DFT results

Task: estimate the PBEsol ΔSCF on r²SCAN+rVV10 geometries result for a surface W atom (bonded to 10 W, and to In of the adsorbate; level with the adsorbate-free surface's top heavy atom; one of 3 alike) beside the adsorbed product of the step InMe3 → InMe2* + Me* on bare W(110) (coverage 0.88 per nm²) (remark: its lab check passed, but had no case like this; the product may have lower forms).
Answer: core-level W 4f7/2 binding energy (from the Fermi level, calibrated to one measured line) 31.18 eV and core-level W 4f7/2 binding-energy shift (relative to the substrate's own line) -0.21 eV